Computed values

HfSiO4 with an amorphous structure, reaction Si-O + NH3 → Si-NH2 + H-O of one molecule with one Si-O bond, for one representative 1.62 Å Si–O bond, attacked Si coordinated by 4 O, leaving O by 2 Si, Si–O–Si angle 133° | r2SCAN+rVV10 (remark: a learned potential made the glass; other bonds change too) | zero-point correction to the energy of the molecule beside the bond before it reacts (relative to the free gas and the empty glass) 0.13 eV
amorphous ZrSiO4, reaction Si-O + NH3 → Si-NH2 + H-O of one molecule with one Si-O bond, at one 1.68 Å bond picked for a low product, with the attacked Si bonded to 4 O, and the leaving O to 1 Si and 2 Zr at angles of 101° and 129° to the bond | r2SCAN+rVV10 (remark: a learned potential made the glass; other bonds change too) | zero-point correction to the energy of the molecule beside the bond before it reacts (relative to the free gas and the empty glass) 0.13 eV | zero-point correction to the transition-state energy (relative to the free gas and the empty glass) 0.01 eV | zero-point correction to the reaction energy (from the free gas and the empty glass) 0.12 eV
borosilicate glass with an atomic ratio B:Si = 4:15 (modeled as Si30B8O72), reaction B-O + H2 → B-H + H-O of one molecule with one B-O bond, at one 1.37 Å bond of the attacked BO3 unit, selected for low transition-state energy, the leaving O bridging 1 B and 1 Si at an angle of 125° | r2SCAN+rVV10 (remark: the glass is a bond-switching model) | zero-point correction to the energy of the molecule beside the bond before it reacts (relative to the free gas and the empty glass) 0.05 eV
amorphous GeSe, reaction Ge-Ge + HCl → Ge-Cl + H-Ge of one molecule with one Ge-Ge bond, at one 2.58 Å bond picked for a low transition state, with the attacked Ge bonded to 3 Se and 1 Ge, and the leaving Ge to 1 Se and 2 Ge at angles of 93° and 97° to the bond | r2SCAN+rVV10 (remark: a learned potential made the glass) | zero-point correction to the energy of the molecule beside the bond before it reacts (relative to the free gas and the empty glass) 0.02 eV
Zn2SiO4 with an amorphous structure, reaction Zn-O + H2 → Zn-H + H-O of one molecule with one Zn-O bond, attack at Zn in 5-fold O coordination, breaking a typical 2.07 Å bond to O, which has 1 Si and 3 Zn nearest neighbors and bond angles of 96°, 117° and 121° with that bond | r2SCAN+rVV10 (remark: a learned potential made the glass) | zero-point correction to the energy of the molecule beside the bond before it reacts (relative to the free gas and the empty glass) 0.18 eV
amorphous CaMgSi2O6, reaction Ca-O + H2 → Ca-H + H-O of one molecule with one Ca-O bond, at one 2.31 Å bond picked for a low transition state, with the attacked Ca bonded to 6 O, and the leaving O to 1 Si and 2 Ca at angles of 108° and 132° to the bond | r2SCAN+rVV10 (remark: a learned potential made the glass) | zero-point correction to the energy of the molecule beside the bond before it reacts (relative to the free gas and the empty glass) 0.14 eV
InGaZnO4 with an amorphous structure, reaction In-O + NH3 → In-NH2 + H-O of one molecule with one In-O bond, one typical bond of length 2.13 Å, attacked In linked to 5 O, leaving O linked to 1 Ga, 2 Zn and 1 In making 110°, 114° and 116° with the bond | r2SCAN+rVV10 (remark: a learned potential made the glass; other bonds change too) | zero-point correction to the energy of the molecule beside the bond before it reacts (relative to the free gas and the empty glass) 0.14 eV | zero-point correction to the reaction energy (from the free gas and the empty glass) 0.12 eV
MgSiO3 with an amorphous structure, reaction Mg-O + H2 → Mg-H + H-O of one molecule with one Mg-O bond, at one 2.01 Å bond chosen for a low-lying TS, where the attacked Mg has 4 O neighbors and the leaving O has 1 Si and 3 Mg, at 88°, 91° and 122° to the bond | r2SCAN+rVV10 (remark: a learned potential made the glass; includes a lasting rearrangement of the glass) | zero-point correction to the energy of the molecule beside the bond before it reacts (relative to the free gas and the empty glass) 0.19 eV
amorphous SiO2 (OH/Si = 1/6, modeled as Si36O75H6), reaction Si-OH + H2S → Si-SH + H2O of one molecule with one Si-OH bond, for one reaction site picked to give a low-energy transition state, where O joining 1 H and 1 Si at 119° is displaced from Si bonded to 4 O, breaking a 1.61 Å bond | r2SCAN+rVV10 (remark: the glass is a bond-switching model) | zero-point correction to the energy of the molecule beside the bond before it reacts (relative to the free gas and the empty glass) 0.03 eV | zero-point correction to the reaction energy (from the free gas and the empty glass, with the by-product removed to the gas) 0.04 eV